Calculated properties

crystal & symmetry & theory & result \\
\hline
SrCaMgAg & F$\bar{4}$3m & r²SCAN & lightness (L*) 75; CIELAB a* 5; colour coordinate b* -5; CIE 1976 a,b chroma 7 \\
Y$_{2}$AgAu$_{2}$ & P4/mbm & r²SCAN & ΔE$_{f}$ -0.74 eV/atom \\
Rb$_{4}$AtBr$_{3}$ & Cmmm & r2SCAN+SOC & spin-orbit-induced spin splitting in the valence band 0.00 meV; valence-band linear Rashba/Dresselhaus spin-splitting coefficient 0.00 eV Å; SOC-induced conduction-band spin splitting 0.00 meV; spin-splitting coefficient α for conduction electrons 0.00 eV Å \\
CaLaSn2 & Amm2 & r²SCAN & Drude plasma frequency 2.43 eV; square root of the mean-square Fermi velocity 3.23 ×10⁵ m/s; ρ$_{0}$ × λ 29.3 ×10⁻¹⁶ Ω m²; lowest Drude plasma frequency 1.38 eV; max. plasma freq. 3.45 eV; ρ$_{0λ}$ along the best axis 15.9 ×10⁻¹⁶ Ω m² \\